Computed values

ruthenium metal (P6_3/mmc, #194), F-N complex (off-center substitutional F at the Ru site, interstitial N), supercell of 96 sites, d(F–N) = 2.47 Å, no host neighbors in common, CN(F–Ru) = 3, CN(N–Ru) = 5 by RPBE on rescaled r2SCAN geometries (remark: not checked against measurements; may include binding to the vacancy beside F; the interaction reaches far, so further shells and periodic images may matter) -> binding energy E$_b$ (positive values indicate an attractive interaction) 1.119 eV
Mo (Im-3m), O-S pair (interstitial O and S on Mo's site), 108-site supercell, 2.39 Å apart, sharing no host neighbours, O beside 5 Mo by PBEsol on rescaled r2SCAN geometries (remark: not checked against measurements; the interaction reaches far, so further shells and periodic images may matter) -> binding energy E$_b$ (positive values indicate an attractive interaction) 1.684 eV